Computed values

We ran DFT-PBEsol on the AuNa2 (101) surface in I4/mcm (8.7 Å thin film) (remark: doubtful: it includes the strain energy of another functional's geometry) and found that its surface energy is 0.41 J/m^2.

We ran LAK on Nb substituting for Hf in a sheet of SnGeHf2O6 (1 in 6) and found that its net magnetic moment of the simulation cell (spin only) is 1 Bohr magnetons and its max. atomic spin moment ms is 0.769 Bohr magnetons.

When the GaLaSb2 (110) surface in C2221 (12.8 Å thin film) is calculated with DFT-r2SCAN, the WF is 4.44 eV.

We ran DFT-PBE on InAgCs2Br6 in I4/mmm and found that its lattice constant a is 7.928 angstrom and its c-axis length is 11.21 angstrom.

We ran MEAM (force field) on the Mn (001) surface in Fm-3m (14.0 Å thin film) and found that its surface energy is 1.59 J/m^2.

We ran DFT-r2SCAN on β-Ti and found that its density of states within about 0.4 eV of the Fermi energy is 2.178 states/eV per atom.

We ran PBE+D3(BJ) on WS2 in Pmn21 and found that its density of states within about 0.4 eV of the Fermi energy is 0.296 states/eV per atom.

When a 2D sheet of GaS in R-3m (1 monolayer) is calculated with r²SCAN+D3(BJ) (remark: doubtful: it includes the strain energy of another functional's geometry), the heat of formation is -0.77 eV per atom.

When the Fe (111) surface in Fm-3m (15.7 Å thin film) is calculated with DFT (LDA) (remark: doubtful), the WF is 5.13 eV. Experiment gives Fe (Im-3m) a work function of 4.3 eV (single crystal, (111) face).

We ran DFT-r2SCAN on the Si2CGe (100) surface in Pmn21 (10.1 Å thin film) (remark: doubtful: it includes the strain energy of another functional's geometry) and found that its surface energy is 1.07 J/m^2.

We ran optB86b-vdW on Pb substituting for In in InSi2TaO8 in I-4m2 (1 in 4) and found that its net magnetic moment of the simulation cell (spin only) is 0.925 Bohr magnetons and its max. atomic spin moment ms is 0.306 Bohr magnetons.

When nitrogen replacing oxygen in Cs2O in Pnnm (1 of 8 replaced) is calculated with DFT-PBEsol, the net magnetic moment of the simulation cell (spin only) is 1 Bohr magnetons and the max. atomic spin moment ms is 0.859 Bohr magnetons.